{"formula": "Cs₂Ag₂TiSe₄", "sg": "P4₂/mcm, #132", "case": "cell parameters taken from Cs₂Ag₂TiS₄", "xc": "LDA", "conduction-band effective mass [m0]": 0.81}
{"formula": "Ba₄FeNiO₈", "sg": "Pc, #7", "case": "+1.5% equibiaxial strain in (001)", "xc": "PBE", "a-axis lattice constant [Å]": 6.214, "unit cell dimension b [Å]": 7.824, "c [Å]": 11.36, "ρ [g cm⁻³]": 5.423, "mean distance to the closest neighbouring atom [Å]": 2.046, "shortest Fe–neighbor distance in the first coordination shell [Å]": 1.781}
{"formula": "C15 YIr₂", "sg": "Fd-3m, #227", "case": "-1% equibiaxial strain in (001)", "xc": "PBEsol", "density of electronic states g(E) within roughly 0.2 eV on either side of the Fermi level [states/eV per atom]": 0.603, "energy relative to the unstrained structure [meV atom⁻¹]": 3.497, "average in-plane stress (σxx + σyy)/2 (tensile > 0) [GPa]": -3.237}
{"formula": "VMoN₂", "sg": "P-6m2, #187", "xc": "TPSS", "density of electronic states g(E) within roughly 0.2 eV on either side of the Fermi level [states/eV per atom]": 0.612}